First-principles data

When Sn<sub>2</sub>ZnSiO<sub>5</sub> in P2<sub>1</sub> is calculated with r2SCAN+rVV10, the calculated least direct gap is 2.21 eV.
We ran r2SCAN+U on Ti<sub>3</sub>Fe<sub>8</sub>O<sub>18</sub> in C2/m and found that its formation energy is -2.14 eV/atom.
When tetragonal Fe2As in P4/nmm is calculated with OFR2, the net magnetic moment is 0.00 μB/atom.
When AlCuTeSe in Cc is calculated with r2SCAN, the net magnetic moment is 0.00 μB/atom.